Li₂AgAsS₄ (I-42m, #121); r²SCAN; mean electron mass 0.62 m_e
BaSr₂Te₃ (C2/c, #15); HSE12s (remark: doubtful); mean electron mass 0.36 m_e